DFT results

compound & space group & functional & result \\
\hline
GdBiCu$_{2}$O$_{2}$Se$_{2}$ & P4mm, no. 99 & r2SCAN meta-GGA & bismuth 6p occupation number per atom 1.5; Bi 6p-band center vs. VBM (occupied states) -5.13 eV; copper 3d occupation number per atom 9.8; Cu 3d-band center vs. VBM (occupied states) -1.99 eV; oxygen 2p occupation number per atom 4.9; O 2p-band center vs. VBM (occupied states) -4.35 eV \\
Cs2ThPo3 & C2/m & r²SCAN+rVV10 & polonium 6p occupation number per atom 4.7; Po 6p-band center vs. VBM (occupied states) -0.99 eV \\